DFT results

[HSE06 on r²SCAN geometries] a-GaZnO (Ga:Zn = 1:5), Zn atom (bonded to 4 O; 3.31 Å from the defect) at an O vacancy holding one H (charge -1; as H on metal; the missing O was bonded to 1 Ga and 3 Zn; nearest metals Ga at 1.7 Å, Zn at 1.8 Å, Zn at 2.3 Å, Zn at 2.6 Å and Zn at 3.1 Å) (remark: such values missed their lab check; a learned potential made the glass; it may ionize in a larger cell; metals trap two of the electrons, and in HSE06 such forms are almost never as stable as charge +1): C_Q (e²qQ/h) of ⁶⁷Zn = 15.3 MHz
[LAK on r²SCAN geometries] amorphous In-Zn oxide (In:Zn = 1:1), Zn atom (bonded to 4 O at 1.98 to 2.03 Å), defect-free, quenched sample 5 (remark: such values missed their lab check; a learned potential made the glass): C_Q (e²qQ/h) of ⁶⁷Zn = 19.4 MHz